Relaxed structures from a DFT study of the reaction Si(SiH3)4(g) → Si(SiH3)3* + SiH3* (dissociative adsorption; the two halves go to facing atoms of two dimer rows) at whichever two nearby dimer atoms give the lowest path (bare Ge and bare Ge) on clean Ge(001)-2×1

They can include metastable forms and reference structures, such as a clean host or a free molecule. Learned potentials proposed many of the starting structures, and made any amorphous part.

A slab (Ge112H44Si5), relaxed in r2SCAN+rVV10 with the first 64 atoms held:
161
Lattice="16.001 0 0 0 16.001 0 0 0 27.5" pbc="T T F"
H 2 0.829 6
H 6 0.829 6
H 10.001 0.829 6
H 14.001 0.829 6
H 2 3.171 6
H 6 3.171 6
H 10.001 3.171 6
H 14.001 3.171 6
H 2 4.829 6
H 6 4.829 6
H 10.001 4.829 6
H 14.001 4.829 6
H 2 7.171 6
H 6 7.171 6
H 10.001 7.171 6
H 14.001 7.171 6
H 2 8.83 6
H 6 8.83 6
H 10.001 8.83 6
H 14.001 8.83 6
H 2 11.172 6
H 6 11.172 6
H 10.001 11.172 6
H 14.001 11.172 6
H 2 12.83 6
H 6 12.83 6
H 10.001 12.83 6
H 14.001 12.83 6
H 2 15.172 6
H 6 15.172 6
H 10.001 15.172 6
H 14.001 15.172 6
Ge 2 2 7
Ge 6 2 7
Ge 10.001 2 7
Ge 14.001 2 7
Ge 2 6 7
Ge 6 6 7
Ge 10.001 6 7
Ge 14.001 6 7
Ge 2 10.001 7
Ge 6 10.001 7
Ge 10.001 10.001 7
Ge 14.001 10.001 7
Ge 2 14.001 7
Ge 6 14.001 7
Ge 10.001 14.001 7
Ge 14.001 14.001 7
Ge 0 2 8.414
Ge 4 2 8.414
Ge 8.001 2 8.414
Ge 12.001 2 8.414
Ge 0 6 8.414
Ge 4 6 8.414
Ge 8.001 6 8.414
Ge 12.001 6 8.414
Ge 0 10.001 8.414
Ge 4 10.001 8.414
Ge 8.001 10.001 8.414
Ge 12.001 10.001 8.414
Ge 0 14.001 8.414
Ge 4 14.001 8.414
Ge 8.001 14.001 8.414
Ge 12.001 14.001 8.414
Ge 4.066 -0.001 9.826
Ge 12.059 -0.002 9.829
Ge 15.987 0 9.829
Ge 4.021 4 9.828
Ge 7.941 4.002 9.83
Ge 12.013 3.997 9.82
Ge 15.946 4.001 9.825
Ge 4.063 7.999 9.823
Ge 7.969 7.996 9.817
Ge 12.043 7.999 9.818
Ge 15.99 7.999 9.821
Ge 4.023 12.003 9.823
Ge 7.934 12.005 9.822
Ge 12.014 12.007 9.813
Ge 15.949 12.004 9.82
Ge 7.993 15.999 9.833
Ge 2.034 0.002 11.146
Ge 1.976 4.003 11.149
Ge 9.978 3.998 11.15
Ge 2.033 8.001 11.143
Ge 10.008 7.988 11.131
Ge 1.981 12.007 11.141
Ge 9.973 12.01 11.127
Ge 10.036 15.992 11.171
Ge 14.025 0 11.336
Ge 5.974 4.011 11.345
Ge 13.969 3.991 11.32
Ge 6.022 7.999 11.339
Ge 14.018 7.997 11.304
Ge 5.972 11.992 11.34
Ge 13.973 12.019 11.307
Ge 6.032 15.997 11.337
Ge 2 2.001 12.537
Ge 9.994 2.003 12.549
Ge 1.997 6.002 12.536
Ge 9.963 5.996 12.522
Ge 2.006 10.008 12.52
Ge 9.932 10.005 12.464
Ge 2.003 14.003 12.536
Ge 10.006 13.981 12.559
Ge 14.013 10.008 12.734
Ge 5.997 2 12.795
Ge 13.998 2.002 12.798
Ge 6.003 6.009 12.821
Ge 14.01 5.999 12.766
Ge 6.002 9.995 12.81
Ge 6.005 13.995 12.8
Ge 14 13.999 12.8
Ge 11.872 9.981 13.958
Ge 3.911 1.875 14.135
Ge 11.912 1.86 14.144
Ge 0.086 2.129 14.131
Ge 8.079 2.123 14.145
Ge 0.086 5.867 14.104
Ge 8.122 5.918 14.129
Ge 11.905 6.022 14.078
Ge 3.899 9.86 14.143
Ge 0.089 10.144 14.068
Ge 8.121 10.099 14.101
Ge 8.088 13.848 14.15
Ge 0.088 13.87 14.129
Ge 3.911 14.128 14.136
Ge 3.898 6.15 14.15
Ge 11.916 14.128 14.152
Ge 0.986 -0.001 14.921
Ge 3.005 4.008 14.911
Ge 3.001 11.996 14.914
Ge 8.984 15.987 14.919
Ge 10.951 3.951 14.958
Ge 0.898 8.013 14.96
Ge 11.007 12.011 15.012
Ge 8.679 8.018 15.305
Ge 11.197 8.041 15.306
Ge 3.376 0.002 15.746
Ge 0.614 4.008 15.733
Ge 8.568 4.02 15.745
Ge 0.602 11.98 15.723
Ge 11.371 15.996 15.749
Ge 3.333 8.009 15.792
Ge 8.568 11.955 15.763
H 15.418 8.395 16.566
H 12.013 11.494 16.85
H 14.583 6.231 17.222
H 6.331 8.426 17.38
Si 12.251 8.356 17.432
Si 14.494 7.682 17.533
Si 7.779 8.111 17.505
Si 12.006 10.594 18.083
H 7.932 6.812 18.21
H 8.435 9.176 18.307
H 10.883 5.675 18.376
H 10.708 10.838 18.757
H 15.035 7.928 18.895
H 13.124 11.076 18.935
Si 11.329 6.923 19.05
H 10.176 7.55 19.74
H 12.362 6.575 20.06

A slab (Ge112H44Si5), relaxed in r2SCAN+rVV10 with the first 64 atoms held:
161
Lattice="16.001 0 0 0 16.001 0 0 0 27.5" pbc="T T F"
H 2 0.829 6
H 6 0.829 6
H 10.001 0.829 6
H 14.001 0.829 6
H 2 3.171 6
H 6 3.171 6
H 10.001 3.171 6
H 14.001 3.171 6
H 2 4.829 6
H 6 4.829 6
H 10.001 4.829 6
H 14.001 4.829 6
H 2 7.171 6
H 6 7.171 6
H 10.001 7.171 6
H 14.001 7.171 6
H 2 8.83 6
H 6 8.83 6
H 10.001 8.83 6
H 14.001 8.83 6
H 2 11.172 6
H 6 11.172 6
H 10.001 11.172 6
H 14.001 11.172 6
H 2 12.83 6
H 6 12.83 6
H 10.001 12.83 6
H 14.001 12.83 6
H 2 15.172 6
H 6 15.172 6
H 10.001 15.172 6
H 14.001 15.172 6
Ge 2 2 7
Ge 6 2 7
Ge 10.001 2 7
Ge 14.001 2 7
Ge 2 6 7
Ge 6 6 7
Ge 10.001 6 7
Ge 14.001 6 7
Ge 2 10.001 7
Ge 6 10.001 7
Ge 10.001 10.001 7
Ge 14.001 10.001 7
Ge 2 14.001 7
Ge 6 14.001 7
Ge 10.001 14.001 7
Ge 14.001 14.001 7
Ge 0 2 8.414
Ge 4 2 8.414
Ge 8.001 2 8.414
Ge 12.001 2 8.414
Ge 0 6 8.414
Ge 4 6 8.414
Ge 8.001 6 8.414
Ge 12.001 6 8.414
Ge 0 10.001 8.414
Ge 4 10.001 8.414
Ge 8.001 10.001 8.414
Ge 12.001 10.001 8.414
Ge 0 14.001 8.414
Ge 4 14.001 8.414
Ge 8.001 14.001 8.414
Ge 12.001 14.001 8.414
Ge 4.05 0.002 9.821
Ge 7.976 0.002 9.819
Ge 15.977 0.001 9.826
Ge 4.021 4.002 9.833
Ge 7.946 4.001 9.832
Ge 12.009 3.996 9.83
Ge 15.938 4.001 9.823
Ge 4.057 7.997 9.818
Ge 7.989 7.997 9.822
Ge 12.061 7.998 9.823
Ge 15.982 8 9.824
Ge 4.014 12.002 9.822
Ge 7.96 12.001 9.82
Ge 12.035 12.006 9.811
Ge 15.94 12.003 9.821
Ge 12.047 15.997 9.833
Ge 2.023 0.004 11.146
Ge 1.969 4.003 11.145
Ge 2.029 7.999 11.139
Ge 10.029 7.971 11.143
Ge 1.97 12.003 11.144
Ge 10.002 11.983 11.129
Ge 9.972 4.002 11.169
Ge 10.003 15.994 11.157
Ge 6.02 0.021 11.32
Ge 14.021 0.001 11.335
Ge 5.983 4.018 11.346
Ge 13.97 4.005 11.327
Ge 6.022 7.978 11.314
Ge 14.028 8.002 11.33
Ge 5.986 11.999 11.31
Ge 13.979 12.003 11.33
Ge 1.999 2.003 12.537
Ge 1.999 6.004 12.536
Ge 2 10 12.526
Ge 10.086 9.986 12.487
Ge 1.993 14.003 12.534
Ge 10.037 13.974 12.518
Ge 10.005 1.988 12.556
Ge 9.98 5.991 12.561
Ge 5.981 9.992 12.745
Ge 5.997 2.011 12.801
Ge 13.999 2.006 12.791
Ge 6.03 6.013 12.83
Ge 13.984 6 12.79
Ge 13.99 10.002 12.789
Ge 5.958 14.008 12.758
Ge 13.991 14.005 12.796
Ge 8.128 9.876 13.958
Ge 3.908 1.893 14.134
Ge 11.92 1.897 14.145
Ge 0.083 2.138 14.131
Ge 0.077 5.875 14.12
Ge 3.917 6.15 14.127
Ge 11.909 6.173 14.137
Ge 3.915 9.882 14.116
Ge 11.908 9.862 14.124
Ge 0.081 10.139 14.113
Ge 0.082 13.877 14.13
Ge 8.053 14.047 14.084
Ge 3.901 14.148 14.136
Ge 11.888 14.103 14.114
Ge 8.077 2.184 14.158
Ge 8.134 5.95 14.162
Ge 0.98 0.008 14.917
Ge 3.013 4.027 14.923
Ge 11.012 4.04 14.913
Ge 0.968 8.009 14.903
Ge 3.019 12.01 14.911
Ge 9.073 0.104 14.95
Ge 8.907 11.936 14.994
Ge 8.895 7.992 15.347
Ge 11.406 11.986 15.288
Ge 3.373 0.021 15.749
Ge 0.62 4.013 15.742
Ge 8.633 4.055 15.745
Ge 3.36 8.022 15.725
Ge 0.628 12 15.736
Ge 11.451 15.99 15.738
Ge 11.437 8.027 15.781
H 5.953 10.847 16.56
H 5.681 6.104 16.749
H 8.239 11.456 16.881
Si 7.843 8.362 17.474
Si 7.101 10.577 17.468
Si 11.913 12.149 17.607
H 13.324 12.591 17.74
Si 6.19 6.77 17.976
H 11.739 10.837 18.277
H 11.023 13.15 18.251
H 6.872 5.744 18.81
H 5.057 7.331 18.752
H 6.835 11.194 18.795
H 10.029 6.778 19.082
Si 9.372 8.102 19.226
H 10.404 9.167 19.251
H 8.637 8.127 20.52
